{"compound": "Co", "space_group": "Fm-3m", "method": "PBE", "Debye temperature (elastic) [K]": 500.5, "expt.": "Debye temperature 410 K (cubic)"}
{"compound": "SnSi₇", "space_group": "P4̄m2", "method": "PBE", "Debye temperature (elastic) [K]": 501.3}
{"compound": "MgZnSe₂", "space_group": "P3m1", "method": "PET-OMat-S+D3(BJ) (machine-learned potential)", "Debye temperature (elastic) [K]": 244.8}
{"compound": "Al₄PAs₂Sb", "space_group": "Pmm2", "method": "PET-OMat-S (machine-learned potential)", "Debye temperature (elastic) [K]": 375.7}
{"compound": "In₂GaSb₃", "space_group": "Imm2", "method": "PET-OMat-S (machine-learned potential)", "Debye temperature (elastic) [K]": 193.8}
{"compound": "SnSi₃", "space_group": "P4̄m2", "method": "PBE", "Debye temperature (elastic) [K]": 423.2}
{"compound": "InGaAlN₃", "space_group": "Cm", "method": "PET-OMat-S+D3(BJ) (machine-learned potential)", "Debye temperature (elastic) [K]": 560.0}
{"compound": "potassium thioantimonate", "space_group": "R3c", "method": "PET-OMAD-S+D3(BJ) (machine-learned potential)", "Debye temperature (elastic) [K]": 207.4}